Computed values

A Cl atom (in ClMoO2; bonded to Mo) of the adsorbed product of the step O-H* + MoO2Cl2 → O-MoO2Cl* + HCl on Si(111), with one OH on each top Si atom (coverage 0.87 per nm²) was studied in r2SCAN ΔSCF on r2SCAN+rVV10 geometries (remark: not checked against measurements; an idealized termination; the product may have lower forms), where its Cl 2p3/2 binding-energy shift excluding final-state relaxation, relative to Cl bound to Mo in gaseous MoO₂Cl₂ equals -0.65 eV. A Cl atom (bonded to Nb) of intact adsorbed NbCl5 on bare Ru(0001) (coverage 0.99 per nm²) was studied in r2SCAN ΔSCF on r2SCAN+rVV10 geometries (remark: not checked against measurements), where its initial-state part of the Cl 2p3/2 shift (relative to Cl bonded to Nb in gaseous NbCl5, 2.27 Å from its heavy neighbour, after adding the adsorbate-free surface's work function) equals -1.65 eV.